Calculated properties

crystal; symmetry; system; theory; remark; result; experiment
calcite-type aluminium orthoborate; R3̄c, rhombohedral; -; GGA-PBE; -; effective mass of electrons 0.92 m0; -
SnWSe₄; -; 2D form; r²SCAN; -; "mean nearest-neighbour distance 2.579 angstrom; separation of the outermost nuclei along the surface normal 3.320 angstrom; a 3.465 angstrom; b lattice parameter 6.655 angstrom; mean Sn-site bond distance (CN = 6) 2.817 angstrom"; -
PtSi; Pm-3m; -; GGA-PBEsol; -; "density ρ 13.12 g/cm^3; mean nearest-neighbour distance 2.637 angstrom; a 3.045 angstrom; shortest distance between platinum and a neighbouring atom 2.637 angstrom"; PtSi (MnP type, Pnma): density = 12.394 g/cm³ (X-ray density)
Pd2GeIn; C222; -; r²SCAN; -; d_max from Pd to its first coordination shell 3.036 angstrom; -
Ca₂Mn₂Ni₅F₁₈; P1̄, triclinic; -; PBE+U; -; ΔEf -2.8 eV atom⁻¹; -
CuHfTiBi₃; Pmm2, orthorhombic; +2.25% shear, axes [001] and [100]; GGA-PBE; -; computed band gap 0.0 eV; -
In₃GaSb₂Bi₂; Cm, monoclinic; -; GGA-PBEsol; -; ΔEf 0.0 eV atom⁻¹; -
ordered AlP₀.₅As₀.₅; R3m, rhombohedral; -; GGA-PBEsol; doubtful: it includes the strain energy of another functional's geometry; ΔEf -0.5 eV atom⁻¹; -
rock-salt KCl; Fm-3m; -2.4% biaxial strain in the (001) plane; GGA-PBE; -; computed band gap 5.2 eV; unstrained KCl (rock-salt, Fm-3m): band gap = 8.5 eV (approximate)
Hf2Nb2N3; R3m; -; PET-OMat-S (machine-learned potential); -; B0 222 GPa; -
InGaAl₂O₆; Pm, monoclinic; -; LDA; doubtful: it includes the strain energy of another functional's geometry; ΔEf -2.6 eV atom⁻¹; -
FeCoPdAu; Pmmm, orthorhombic; +1.5% shear, axes [001] and [100]; GGA-PBEsol; -; "mean nearest-neighbour distance 2.647 angstrom; shortest bond length from Co to its first coordination sphere 2.647 angstrom; d_max from Co to its first coordination shell 2.691 angstrom"; -
sodium hydride; Fm3̄m, cubic; -; r²SCAN; -; computed band gap 4.4 eV; -
hafnium(IV) telluride; -; 2D form; LDA; -; work function 5.0 eV; -
ε-triiron nitride; -; -; RPBE; doubtful: it includes the strain energy of another functional's geometry; ΔEf 0.0 eV atom⁻¹; -
Hf3Mn2Cu9P7; Amm2; -; GGA-PBE; -; ΔEf -0.4 eV atom⁻¹; -